[PBEsol] As2Se3 (arsenic triselenide), nanosheet, on the lattice of As2S3: conduction band minimum below the vacuum level = 3.83 eV
[PBE] InBiSb4Se6Te3, nanosheet, +1.2% biaxial strain in its plane (remark: doubtful): conduction band minimum below the vacuum level = 4.51 eV
[r2SCAN] SnS2 (tin disulfide), nanosheet: conduction band minimum below the vacuum level = 5.24 eV
[PBEsol] Cr2IBr5, nanosheet, +1% biaxial strain in its plane (remark: doubtful): conduction band minimum below the vacuum level = 4.67 eV
[rev-vdW-DF2] PTeSbSe2, nanosheet, on the lattice of PTeAsSe2 (remark: doubtful): conduction band minimum below the vacuum level = 4.40 eV
[PBE+D3(BJ)] MgSnBr6, nanosheet: conduction band minimum below the vacuum level = 5.05 eV
[LAK] Pb2SSe, nanosheet (remark: doubtful): conduction band minimum below the vacuum level = 2.58 eV
[PBEsol] GeSe (germanium selenide), nanosheet, +3.2% biaxial strain in its plane: conduction band minimum below the vacuum level = 3.66 eV
[WC] TiPtS2Se2, nanosheet (remark: doubtful): conduction band minimum below the vacuum level = 4.78 eV
[vdW-DF] PbSb2Te4, nanosheet: conduction band minimum below the vacuum level = 4.42 eV
[WC] Zn2NCl, nanosheet (remark: doubtful): conduction band minimum below the vacuum level = 3.68 eV
[PBE] Sb2SeTe2, nanosheet (remark: doubtful): conduction band minimum below the vacuum level = 4.22 eV
[PBE] In3GaSe4, sheet (remark: doubtful): conduction band minimum below the vacuum level = 4.20 eV
[r2SCAN] ZrSeTe, nanosheet (remark: doubtful): conduction band minimum below the vacuum level = 5.19 eV
[r2SCAN] In4Se3S, sheet, +1.6% biaxial strain in its plane (remark: doubtful): conduction band minimum below the vacuum level = 4.47 eV
[RPBE] Hf2Zr3S10, nanosheet: conduction band minimum below the vacuum level = 5.12 eV
[PBE] MoSSe, sheet (remark: doubtful): conduction band minimum below the vacuum level = 4.44 eV
[HSE06] BeSiCSe, nanosheet, on the lattice of BeSiCTe (remark: doubtful): conduction band minimum below the vacuum level = 4.24 eV
[PBEsol] WMoS4, nanosheet: conduction band minimum below the vacuum level = 4.17 eV
[RPBE] GeSb2Se4, nanosheet (remark: doubtful): conduction band minimum below the vacuum level = 4.59 eV
[r2SCAN+SOC] GeSb2Se2Te2, sheet, -0.75% uniaxial strain along a shortest lattice vector (remark: doubtful): conduction band minimum below the vacuum level = 5.75 eV
[TPSS] MoO3, sheet, +1% biaxial strain in its plane: conduction band minimum below the vacuum level = 6.71 eV
[WC] GeBiSbTe4, nanosheet (remark: doubtful): conduction band minimum below the vacuum level = 4.27 eV
[PBEsol] SnPtSe4, sheet, -3% biaxial strain in its plane: conduction band minimum below the vacuum level = 4.68 eV
[PBE] Hf3TiSSe7, nanosheet, +1% biaxial strain in its plane: conduction band minimum below the vacuum level = 5.42 eV
[PBEsol0] BAs, sheet: conduction band minimum below the vacuum level = 3.84 eV
[PBEsol] CrPSe4, nanosheet, +1.2% biaxial strain in its plane: conduction band minimum below the vacuum level = 5.14 eV
[LAK] ScGe2SbS5, sheet (remark: doubtful): conduction band minimum below the vacuum level = 5.53 eV
[PBE] AgBiCl4, nanosheet, +4% uniaxial strain along a shortest lattice vector, other dimensions held: conduction band minimum below the vacuum level = 5.08 eV
[LDA] TiS2 (titanium disulfide), nanosheet, on the lattice of TiSe2: conduction band minimum below the vacuum level = 5.90 eV
[HSE06@PBE] MoS2 (molybdenum disulfide), nanosheet, -1.6% uniaxial strain in its plane, at right angles to a shortest lattice vector: conduction band minimum below the vacuum level = 3.60 eV
[PBE+SOC] WTe2 (tungsten ditelluride), nanosheet, +1.5% biaxial strain in its plane: conduction band minimum below the vacuum level = 3.87 eV